First-principles data

At the r²SCAN level, zinc-site lithium (LiZn) in zinc-blende ZnS (space group F-43m) shows a shortest Li–S bond length, q = 0 of 2.28 angstrom and an off-centre displacement of the Li atom at charge 0 of 0.25 angstrom.